Cu2InSnS4 (space group I-42m) by r²SCAN → density of states at the Fermi level with spin-orbit coupling 0.38 per eV per atom
YMgB14 (space group Imma) by r²SCAN → intraband plasma frequency 2.61 eV, rms electron group velocity at E_F 4.39 ×10⁵ m/s, product of resistivity and mean free path 33.7 ×10⁻¹⁶ Ω m², minimum plasma frequency 1.83 eV, maximum plasma frequency 3.20 eV, ρλ along the most favorable axis 22.3 ×10⁻¹⁶ Ω m²
cobalt hydroxyarsenate (space group Pnnm) by r2SCAN+U → total magnetic moment per atom 0.0 μ_B/atom
Sr4Mg (space group I4/m) by r²SCAN → absolute value of eQV_zz/h at the magnesium nucleus 0.651 MHz, highest zero-field quadrupole resonance frequency of the Mg nuclei 0.195 MHz
Cr2NiIr2 (space group C2/m) by r²SCAN → density of states at the Fermi level with spin-orbit coupling 0.78 per eV per atom, cohesive energy E_c including the spin-orbit interaction 4.96 eV atom⁻¹
Ag2Mo3O9(SeO3) (space group P21/c) by r2SCAN + SOC → SOC-corrected r2SCAN band gap 1.70 eV
CsCaTmBr6 (space group P312) by r2SCAN+rVV10 → valence-band separation E_v1 − E_v2 0.00 eV
Li3V(PO4)2 (space group P-1) by r2SCAN+U → energy above the convex hull 18 meV per atom, density 3.22 g/cm3
ordered Hf2BiAs0.5P0.5 (space group P-3m1) by r²SCAN → DOS at the Fermi level 0.25 per eV per atom
Nb2VPt (space group P42/mmc) by r²SCAN → hyperbolic spectral bandwidth Δ(ħω) 0.00 eV, ⟨ε_2^inter⟩ (800–2500 nm) 68
Pt(NH3)2(OH)2Cl2 (space group P21/m) by r2SCAN+rVV10 → volume per atom 10 Å³/atom
RbInAl2Cl8 (space group R-3) by r2SCAN+rVV10 → in-plane (ab) hole effective mass 8.3 m0, hole effective mass along the c axis 47 m0
LiPdPt6 (space group Fm-3m) by r²SCAN → average volume of lithium atoms by Bader partitioning 3.0 Å3, average volume of palladium atoms by Bader partitioning 13.1 Å3, average volume of platinum atoms by Bader partitioning 16.9 Å3
Cs2RuBr6 (space group Fm-3m) by r2SCAN+rVV10 shifted to the HSE06 gap → direct absorption coefficient at 589 nm 0.00 per μm, photovoltaic efficiency limit of a 0.5 μm film from direct optical transitions 16.3 %
Co3FeO8 (space group Cc) by r2SCAN+U → onset of opposite-spin states below the top of the valence band 0.47 eV, CBM offset between the two spin channels 1.14 eV
Sr3Ag2Sc2O5S2 (space group I4/mmm) by r2SCAN shifted to the HSE06 gap → n_∞ 2.21, high-frequency dielectric constant ε_∞ 4.89, index of refraction at 589 nm 2.32, birefringence Δn at long wavelengths 0.046, birefringence at 589 nm 0.043, direct optical absorption onset E_onset at 1 μm⁻¹ 2.54 eV
CaPtP2O7 (space group Imma) by r²SCAN → hole eff. mass (a direction) 0.16 m0
CuAl2Cr3S8 (space group R3m) by r2SCAN shifted to the HSE06 gap → refractive index for 589 nm light polarised normal to the c axis 3.11, n_c(589 nm) 3.18
Ta3Nb2W4 (space group C2/m) by r²SCAN → lightness in the CIE L*a*b* color space 79, a* coordinate in CIELAB color space 1, yellowness (b*) 3, CIE 1976 a,b chroma 3
NbW7 (space group P4/mmm) by r²SCAN → ρλ product along the least favorable axis 13.5 ×10⁻¹⁶ Ω m²
CaSn2Br6 (space group C2/m) by r2SCAN+rVV10 → first-neighbor distance r(Ca–Br) 2.84 angstrom, first-neighbor distance r(Sn–Br) 2.85 angstrom
C12H11Cl2HgNOS (space group P-1) by r2SCAN+rVV10 → volume per atom 12 Å³/atom
LiSrNp2O8 (space group C2/m) by r²SCAN → total magnetic moment per atom 0.1 μ_B/atom
SrCo3As2 (space group P-1) by r²SCAN → DOS at the Fermi level 0.43 per eV per atom